Simulation summary

Formula, Space group, Method, E(VB) − E(VB−1) [eV]
BaMgZnV2O8, Iba2, DFT-r2SCAN, 0.00
hexagonal Ho(OH)3, -, DFT-r2SCAN, 0.68
YAg5Cl8, I-4, DFT-r2SCAN, 0.17
Rb6Sn5I6F10, C2/m, r2SCAN+rVV10, 0.48
Rb3Au2I, I4/mmm, DFT-r2SCAN, 0.00
SrPbU2O8, R-3m, DFT-r2SCAN, 0.66
BaSrGeS4, P2_1/m, r2SCAN+rVV10, 0.13
TlPr(SeO3)2, C2/c, DFT-r2SCAN, 0.00